DFT results

Al at the Σ13 (431)[-111] symmetric tilt grain boundary in bcc Mo (substituting on the most open Mo site, one solute atom per 1.01 nm²) was studied in r2SCAN (remark: this method missed its lab check), where its segregation energy from a substitutional site in bulk Mo (negative if bound) equals 0.04 eV. Re at the coincidence interface of Mo(001) with TiN(001) (substituting for Mo 1.8 Å from the interface plane, one solute atom per 0.79 nm², matched at 8:9 surface cells, rotated by 45°, TiN strained by -0.7% and -0.7%) was studied in r2SCAN (remark: not checked against measurements; an idealized interface, with no sites tried inside the TiN), where its segregation energy from a substitutional site in bulk Mo (negative if bound) equals -0.74 eV. P at the coincidence interface of Mo(110) with β-Si3N4(0001) (one solute atom per 1.05 nm², matched at 15:2 surface cells, rotated by 19.5°, Si3N4 strained by 3.6% and 1.5%) was studied in r2SCAN (remark: not checked against measurements; an idealized interface, with no sites tried inside the Si3N4), where its segregation energy from a substitutional site in bulk Mo (negative if bound) (most stable site) equals -1.64 eV.